When the Rb + Rh system (two neutral atoms in free space) (classical trajectories on the repulsive branch of the lowest potential curve found, Rh impinging on stationary Rb, laboratory impact energy) is calculated with scalar-relativistic r2SCAN (remark: not checked against measurements), the nuclear stopping cross-section εn at an incident energy of 220 eV is 500 eV Å², the nuclear stopping cross-section εn at an incident energy of 661 eV is 984 eV Å², the nuclear stopping cross-section εn at an incident energy of 2204 eV is 1860 eV Å² and the nuclear stopping cross-section εn at an incident energy of 6612 eV is 2900 eV Å².
When the O + Pb system (two neutral atoms in free space) (classical trajectories on the repulsive branch of the lowest potential curve found, Pb impinging on stationary O, laboratory impact energy) is calculated with scalar-relativistic r2SCAN (remark: not checked against measurements), the nuclear stopping cross-section εn at an incident energy of 1395 eV is 621 eV Å², the nuclear stopping cross-section εn at an incident energy of 4185 eV is 1120 eV Å², the nuclear stopping cross-section εn at an incident energy of 13951 eV is 1920 eV Å² and the nuclear stopping cross-section εn at an incident energy of 41852 eV is 2760 eV Å².
When an isolated pair of neutral N and Hg atoms (lowest electronic state found, classical scattering by the repulsive part of the potential, N striking Hg at rest, by laboratory energy) is calculated with scalar-relativistic r2SCAN (remark: not checked against measurements), the nuclear stopping cross-section εn at an incident energy of 107 eV is 39.0 eV Å², the nuclear stopping cross-section εn at an incident energy of 321 eV is 70.4 eV Å², the nuclear stopping cross-section εn at an incident energy of 1070 eV is 121 eV Å² and the nuclear stopping cross-section εn at an incident energy of 3209 eV is 172 eV Å².
We ran scalar-relativistic r2SCAN on the Zr + Hg system (two neutral atoms in free space) (classical trajectories on the repulsive branch of the lowest potential curve found, Zr impinging on stationary Hg, laboratory impact energy) (remark: not checked against measurements) and found that its nuclear stopping cross-section εn at an incident energy of 145 eV is 339 eV Å², its nuclear stopping cross-section εn at an incident energy of 436 eV is 655 eV Å², its nuclear stopping cross-section εn at an incident energy of 1455 eV is 1270 eV Å² and its nuclear stopping cross-section εn at an incident energy of 4364 eV is 2100 eV Å².